First-principles data

1. Cr2TaNbC4 (space group P2/m): PBEsol+DMFT largest long-lived d-shell local moment in the paramagnetic state 1.384 μ_B, maximum equal-time d-shell moment 2.289 μ_B, quasi-particle mass in units of the bare band mass 3.001
2. Cu$_2$NaS$_4$V (space group P-42m), -1.2% [110] uniaxial strain: PBEsol+DMFT largest long-lived d-shell local moment in the paramagnetic state 0.058 μ_B, maximum equal-time d-shell moment 1.702 μ_B
3. Ni$_3$P$_2$ (space group P-4m2), at the lattice parameters of Rh$_3$P$_2$: PBEsol+DMFT largest long-lived d-shell local moment in the paramagnetic state 0.098 μ_B, maximum equal-time d-shell moment 1.037 μ_B, quasi-particle mass in units of the bare band mass 1.320
4. CuMnNi$_6$ (space group P4/mmm): PBEsol+DMFT largest long-lived d-shell local moment in the paramagnetic state 3.403 μ_B, maximum equal-time d-shell moment 3.595 μ_B
5. Co$_2$MnRu$_3$ (space group Amm2): PBEsol+DMFT largest long-lived d-shell local moment in the paramagnetic state 0.744 μ_B, maximum equal-time d-shell moment 2.261 μ_B, quasi-particle mass in units of the bare band mass 1.533
6. VB (space group I41/amd), at 10 GPa: PBEsol+DMFT largest long-lived d-shell local moment in the paramagnetic state 0.064 μ_B, maximum equal-time d-shell moment 1.759 μ_B, quasi-particle mass in units of the bare band mass 1.172
7. MoS$_2$Se$_2$Sn (space group R3m), under an applied pressure of 3 GPa: PBEsol+DMFT largest long-lived d-shell local moment in the paramagnetic state 0.000 μ_B, maximum equal-time d-shell moment 1.772 μ_B, quasi-particle mass in units of the bare band mass 1.019
8. CoFe$_6$ (space group R-3m): PBEsol+DMFT largest long-lived d-shell local moment in the paramagnetic state 1.901 μ_B, maximum equal-time d-shell moment 2.399 μ_B
9. Ru$_2$Sc (space group Fd-3m): PBEsol+DMFT largest long-lived d-shell local moment in the paramagnetic state 0.148 μ_B, maximum equal-time d-shell moment 1.547 μ_B, quasi-particle mass in units of the bare band mass 1.220
10. AlCoFe (space group P6$_3$/mmc): PBEsol+DMFT largest long-lived d-shell local moment in the paramagnetic state 1.869 μ_B, maximum equal-time d-shell moment 2.335 μ_B, quasi-particle mass in units of the bare band mass 3.735
11. CsCuF6 (space group R-3), on the lattice of CsAuF6: PBEsol+DMFT largest long-lived d-shell local moment in the paramagnetic state 0.000 μ_B, maximum equal-time d-shell moment 1.105 μ_B
12. Mn$_3$MoSe$_4$ (space group P-43m), at the lattice parameters of MoMn$_3$Te$_4$: PBEsol+DMFT largest long-lived d-shell local moment in the paramagnetic state 4.044 μ_B, maximum equal-time d-shell moment 4.121 μ_B
13. PSnTi$_2$ (space group P6$_3$/mmc): PBEsol+DMFT largest long-lived d-shell local moment in the paramagnetic state 0.169 μ_B, maximum equal-time d-shell moment 1.651 μ_B, quasi-particle mass in units of the bare band mass 1.216
14. Mo2N (space group I41/amd), +2.4% uniaxial strain along [110], other dimensions held: PBEsol+DMFT largest long-lived d-shell local moment in the paramagnetic state 0.110 μ_B, maximum equal-time d-shell moment 1.742 μ_B, quasi-particle mass in units of the bare band mass 1.153
15. PtMn (space group P4/mmm): PBEsol+DMFT largest long-lived d-shell local moment in the paramagnetic state 3.754 μ_B, maximum equal-time d-shell moment 3.886 μ_B
16. Nb3Al (space group P4/mmm), +1.5% shear strain between [110] and [001]: PBEsol+DMFT largest long-lived d-shell local moment in the paramagnetic state 0.093 μ_B, maximum equal-time d-shell moment 1.752 μ_B, quasi-particle mass in units of the bare band mass 1.105